First-principles data

formula  space group  functional  atomic volume [A^3/atom]
HfCu2Al  P63/mmc  SevenNet-0 (machine-learned potential)  15.4